formula & system & method & remark & thermochemical threshold energy at 0 K [eV] \\
\hline
gas-phase dissociative electron attachment e⁻ + PHMe2 → PHMe⁻ + CH3 & - & CCSD(T)//ωB97X-D3(BJ) & not checked against measurements & 2.17 \\
gas-phase dissociative electron attachment e⁻ + Ru(allyl)(CO)2 → Ru(allyl)(CO)⁻ + CO & - & ωB97M-V//ωB97X-D3(BJ) & not checked against measurements; a ground state's spin is unsure & 1.08 \\
gas-phase dissociative ionization e⁻ + GeCl3(acac) → GeCl3 + acac⁺ (rearranged) + 2 e⁻ & acac: acetylacetonato & PBE0-D3(BJ)//ωB97X-D3(BJ) & not checked against measurements & 11.23 \\
the gas-phase dissociative ionization e⁻ + HfOI → HfO + I⁺ + 2 e⁻ & - & CCSD(T)//ωB97X-D3(BJ) & not checked against measurements; includes a large, rough spin-orbit shift & 12.87 \\
the gas-phase dissociative electron attachment e⁻ + CoS → Co + S⁻ & - & PBE0-D3(BJ)//ωB97X-D3(BJ) & not checked against measurements & 1.52 \\
electron-impact cracking of SiH$_{3}$O gas to Si(O)H$_{2}$⁺ + H + 2e⁻ & parent molecule: siloxy radical & ωB97M-V//ωB97X-D3(BJ) & not checked against measurements & 11.71 \\
gas-phase dissociative electron attachment e⁻ + ZrCpMe3 → ZrMe3⁻ + Cp & - & B2GP-PLYP-D3(BJ)//ωB97X-D3(BJ) & not checked against measurements & 4.10 \\
gas-phase dissociative ionization e⁻ + SiMe2(iPr) → SiMe(iPr)⁺ + CH3 + 2 e⁻ & - & PBE0-D3(BJ)//ωB97X-D3(BJ) & not checked against measurements & 10.12 \\
gas-phase dissociative ionization e⁻ + Ti(vinyl)Cl3 → Ti(vinyl)Cl2 + Cl⁺ + 2 e⁻ & - & B2GP-PLYP-D3(BJ)//ωB97X-D3(BJ) & not checked against measurements & 17.06 \\
gas-phase ion-pair formation e⁻ + TeMe(NCO) → Te(NCO)⁻ + CH3⁺ + e⁻ & - & PBE0-D3(BJ)//ωB97X-D3(BJ) & not checked against measurements & 9.82 \\
gas-phase ion-pair formation e⁻ + Hf(vinyl)(OMe)3 → Hf(vinyl)(OMe)2⁺ + OCH3⁻ + e⁻ & - & B2GP-PLYP-D3(BJ)//ωB97X-D3(BJ) & not checked against measurements & 9.55 \\
the gas-phase dissociative ionization e⁻ + SiH2(nBu) → SiH2 + nBu⁺ (rearranged) + 2 e⁻ & - & ωB97M-V//ωB97X-D3(BJ) & not checked against measurements & 9.45 \\
gas-phase dissociative electron attachment e⁻ + InMe2(nBu) → InMe2 + nBu⁻ & - & B2GP-PLYP-D3(BJ)//ωB97X-D3(BJ) & not checked against measurements & 2.63 \\
dissociative electron capture by gaseous VOCl to give VO + Cl⁻ & - & B2GP-PLYP-D3(BJ)//ωB97X-D3(BJ) & not checked against measurements & 0.92 \\
gas-phase dissociative ionization e⁻ + SiCpCl → SiCp + Cl⁺ + 2 e⁻ & - & CCSD(T)//ωB97X-D3(BJ) & not checked against measurements & 17.38 \\
electron-induced dipolar dissociation of gaseous SbF$_{2}$Br into Br⁻ and SbF$_{2}$⁺ & - & r2SCAN-D4//ωB97X-D3(BJ) & not checked against measurements & 8.49 \\
dissociative electron attachment to gas-phase SiHBrI$_{2}$ yielding SiBrI$_{2}$⁻ + H & - & PBE0-D3(BJ)//ωB97X-D3(BJ) & not checked against measurements & 0.30 \\
ionizing collision of an electron with a free ZrF$_{3}$(OH) molecule producing ZrF$_{2}$(OH) + F⁺ + 2e & - & r2SCAN-D4//ωB97X-D3(BJ) & not checked against measurements & 24.22 \\
ionizing collision of an electron with a free RhH(PF$_{3}$) molecule producing Rh(PF$_{3}$) + H⁺ + 2e & - & r2SCAN-D4//ωB97X-D3(BJ) & not checked against measurements & 16.49 \\
gas-phase DEA channel BH(OH$_{2}$) + e⁻ → BH⁻ + H$_{2}$O & - & B2GP-PLYP-D3(BJ)//ωB97X-D3(BJ) & not checked against measurements; a structure keeps a stray imaginary mode; the neutral has a lower form & 0.16 \\
reaction As(SH)$_{3}$(g) + e⁻ → As(SH)$_{2}$(g) + SH⁺(g) + 2e⁻ & - & r2SCAN-D4//ωB97X-D3(BJ) & not checked against measurements & 12.74 \\
the gas-phase dissociative ionization e⁻ + Ir(C5Me5)(CO)2 → Ir(CO)2 + C5Me5⁺ + 2 e⁻ & - & PBE0-D3(BJ)//ωB97X-D3(BJ) & not checked against measurements & 10.84 \\
gas-phase dissociative ionization e⁻ + GaMe2I → GaMeI + CH3⁺ + 2 e⁻ & - & r2SCAN-D4//ωB97X-D3(BJ) & not checked against measurements & 13.02 \\
the gas-phase dissociative electron attachment e⁻ + ReO3Cl → ReO2Cl + O⁻ & - & CCSD(T)//ωB97X-D3(BJ) & not checked against measurements; some of this molecule's thresholds have a large triples correction & 4.51 \\